{"compound": "Cu3BiP2Cl2", "space_group": "Fmm2", "method": "GGA-PBE", "theoretical density [g/cm3]": 5.280, "mean nearest-neighbour distance [Å]": 2.340, "cell parameter a [Å]": 6.340, "lattice constant b [Å]": 8.575, "cell length c [Å]": 12.32, "Bi-site bond length averaged over the 2 nearest neighbours [Å]": 2.814}